crystal, symmetry, case, functional, remark, surface energy [J/m2]
tetragonal NbRh8, I4/mmm, "(100) surface plane, 8.1-Å-thick slab", hybrid DFT (HSE06), doubtful: it includes the strain energy of another functional's geometry, 2.61